Simulation summary

## a-InGaZnO4 (cooling rate 3 K/ps), O atom (bonded to 3 In and 1 Ga; 2.74 Å from the defect) at interstitial H (charge +1; as a hydroxyl; nearest metals Ga at 2.3 Å, In at 2.5 Å, In at 2.8 Å, In at 3.1 Å and Zn at 3.2 Å)
LAK on r²SCAN geometries results
remark: such values missed their lab check; a learned potential made the glass
¹⁷O quadrupolar coupling constant C_Q: -1.67 MHz